Simulation summary

hydroxylated monoclinic HfO2(-111), with 2.3 terminal OH and 2.3 bridging OH per nm², surface Hf atom (bonded to 6 O, and to Cl of the adsorbate; 1.6 Å below the adsorbate-free surface's top heavy atom) beside intact adsorbed MoO2Cl2, coverage 0.76 per nm² | r2SCAN on r2SCAN+rVV10 geometries | ground-state QTAIM charge of Hf: 2.64 e | Hf Bader charge (core-hole state, incl. hole charge): 2.77 e